Computed values

- Al6ZnSiN8 (Pm, #6): DFT-PBEsol D_calc 3.655 g/cm3, average nearest-neighbour interatomic distance 1.848 Å, lattice constant a 5.413 Å, b lattice parameter 3.090 Å, c-axis lattice parameter 9.980 Å, angle β between the conventional lattice vectors a and c 90.22 deg
- In5P3Bi2 (I-4m2, #119): DFT-PBEsol D_calc 6.025 g/cm3, average nearest-neighbour interatomic distance 2.644 Å, lattice constant a 4.377 Å, c-axis lattice parameter 31.22 Å, average distance from the Bi site to its 4 nearest neighbors 2.841 Å
- ordered SnS0.75Se1.25 (P3m1, #156): PBE+D3(BJ) D_calc 5.796 g/cm3, average nearest-neighbour interatomic distance 2.738 Å, lattice constant a 3.749 Å, c-axis lattice parameter 22.73 Å, average distance from the Sn site to its 6 nearest neighbors 2.752 Å
- barium lead tin oxide BaPbSn2O6 (Cm, #8): DFT-r2SCAN D_calc 8.087 g/cm3, average nearest-neighbour interatomic distance 2.166 Å, lattice constant a 5.839 Å, b lattice parameter 5.806 Å, c-axis lattice parameter 8.213 Å, angle β between the conventional lattice vectors a and c 90.00 deg
- TiTe2 (titanium ditelluride) (P63/mmc, #194): rev-vdW-DF2 D_calc 6.110 g/cm3, average nearest-neighbour interatomic distance 2.791 Å, lattice constant a 3.735 Å, c-axis lattice parameter 13.63 Å, average distance from the Ti site to its 6 nearest neighbors 2.791 Å; vs measured: TiTe2 (P-3m1): density = 6.28 g/cm³
- Nb3CP2 (P-3m1, #164): DFT-PBEsol D_calc 6.860 g/cm3, average nearest-neighbour interatomic distance 2.363 Å, lattice constant a 3.290 Å, c-axis lattice parameter 9.109 Å, average distance from the P site to its 6 nearest neighbors 2.560 Å
- niobium aluminum carbide Nb4Al3C6 (P63/mmc, #194): DFT-PBEsol D_calc 6.064 g/cm3, average nearest-neighbour interatomic distance 2.097 Å, lattice constant a 3.232 Å, c-axis lattice parameter 31.77 Å, average distance from the Nb site to its 6 nearest neighbors 2.276 Å
- hafnium vanadium niobium nitride Hf2VNb3N6 (P3m1, #156): DFT (LDA) D_calc 10.38 g/cm3, average nearest-neighbour interatomic distance 2.162 Å, lattice constant a 3.080 Å, c-axis lattice parameter 15.00 Å, average distance from the V site to its 6 nearest neighbors 2.093 Å
- ScB2P3 (Cmcm): rev-vdW-DF2 D_calc 3.131 g/cm3, average nearest-neighbour interatomic distance 1.963 Å, lattice constant a 3.314 Å, b lattice parameter 20.81 Å, c-axis lattice parameter 4.906 Å, average distance from the Sc site to its 3 nearest neighbors 2.503 Å
- cubic Laves phase Ru2Th, -1% biaxial strain in the (001) plane: DFT-r2SCAN D_calc 12.97 g/cm3, average nearest-neighbour interatomic distance 2.829 Å, shortest Th–neighbor distance in the first coordination shell 3.142 Å, maximum first-shell Th–neighbour separation r_max 3.306 Å, εzz (z normal to the (001) plane) 1.964 %
- SnBiSbSe4 (I-4m2): DFT-PBEsol D_calc 6.500 g/cm3, average nearest-neighbour interatomic distance 2.876 Å, lattice constant a 5.809 Å, c-axis lattice parameter 11.59 Å, average Se-site bond length (first coordination sphere) 2.897 Å
- Pd2Pb intermetallic (P63/mmc, #194): DFT-PBE D_calc 12.01 g/cm3, average nearest-neighbour interatomic distance 2.879 Å, lattice constant a 5.493 Å, c-axis lattice parameter 17.79 Å, average distance from the Pb site to its 16 nearest neighbors 3.246 Å
- ZnWO4 (F-43m): DFT-PBEsol D_calc 3.348 g/cm3, average nearest-neighbour interatomic distance 1.803 Å, lattice constant a 8.534 Å, average distance from the W site to its 4 nearest neighbors 1.781 Å; vs measured: ZnWO4 (sanmartinite (wolframite type), P2/c): density = 7.872 g/cm³ (298 K, X-ray density, X-ray diffraction)
- zirconium vanadium silicide ZrVSi2 (Pmmm, #47): DFT (LDA) D_calc 5.610 g/cm3, average nearest-neighbour interatomic distance 2.624 Å, lattice constant a 3.551 Å, b lattice parameter 3.864 Å, c-axis lattice parameter 4.278 Å, average distance from the V site to its 12 nearest neighbors 2.762 Å
- GaSbP2 (P-4m2): DFT-PBEsol D_calc 4.345 g/cm3, average nearest-neighbour interatomic distance 2.445 Å, lattice constant a 3.885 Å, c-axis lattice parameter 6.416 Å, average distance from the Sb site to its 4 nearest neighbors 2.691 Å
- NbZr3C2Ge2 (Cmm2): DFT-r2SCAN D_calc 5.490 g/cm3, average nearest-neighbour interatomic distance 2.207 Å, lattice constant a 7.116 Å, b lattice parameter 7.144 Å, c-axis lattice parameter 6.377 Å, average distance from the Nb site to its 4 nearest neighbors 2.329 Å
- Li3SeS2 (P4/mmm, #123): DFT-PBE D_calc 2.849 g/cm3, average nearest-neighbour interatomic distance 2.685 Å, lattice constant a 2.948 Å, c-axis lattice parameter 10.99 Å, average distance from the Li site to its 12 nearest neighbors 2.837 Å
- TlGaS2 (thallium gallium sulfide) (I4/mcm, #140): DFT-r2SCAN D_calc 5.852 g/cm3, average nearest-neighbour interatomic distance 2.509 Å, lattice constant a 7.858 Å, c-axis lattice parameter 6.216 Å, average distance from the S site to its 2 nearest neighbors 2.309 Å; vs measured: TlGaS2 (C2/c): density = 5.72 g/cm³ (single crystal, 293 K)
- In3PBi2 (P3m1, #156): DFT-r2SCAN D_calc 6.460 g/cm3, average nearest-neighbour interatomic distance 2.739 Å, lattice constant a 4.569 Å, c-axis lattice parameter 11.28 Å, average distance from the Bi site to its 4 nearest neighbors 2.875 Å
- ZrSi2O6 (C222): DFT-PBEsol D_calc 2.619 g/cm3, average nearest-neighbour interatomic distance 1.659 Å, lattice constant a 5.186 Å, b lattice parameter 9.908 Å, c-axis lattice parameter 6.006 Å, average distance from the Zr site to its 4 nearest neighbors 1.946 Å
- ordered HfS1.25Te0.75 (Cm, #8): DFT-PBEsol D_calc 6.999 g/cm3, average nearest-neighbour interatomic distance 2.606 Å, lattice constant a 12.76 Å, b lattice parameter 7.528 Å, c-axis lattice parameter 7.604 Å, angle β between the conventional lattice vectors a and c 125.3 deg
- cubic zinc(II) sulfide: DFT (LDA) D_calc 4.331 g/cm3, average nearest-neighbour interatomic distance 2.298 Å, lattice constant a 5.307 Å, average distance from the S site to its 4 nearest neighbors 2.298 Å; vs measured: density = 4.1 g/cm³ (sphalerite), a = 5.409 Å (β, 300 K)
- platinum cobalt silicide PtCo3Si4 (Pm, #6): DFT-PBE D_calc 7.957 g/cm3, average nearest-neighbour interatomic distance 2.297 Å, lattice constant a 5.265 Å, b lattice parameter 3.206 Å, c-axis lattice parameter 5.987 Å, angle β between the conventional lattice vectors a and c 90.52 deg
- VGeSn (Fdd2, #43): DFT-PBEsol D_calc 7.939 g/cm3, average nearest-neighbour interatomic distance 2.662 Å, lattice constant a 5.169 Å, b lattice parameter 8.976 Å, c-axis lattice parameter 8.738 Å, average distance from the Sn site to its 10 nearest neighbors 2.858 Å